Computed values

When TiRh2Al (P4/mmm) is calculated with PBEsol, the ρλ perpendicular to the c-axis is 8.558 10⁻¹⁶ Ω m².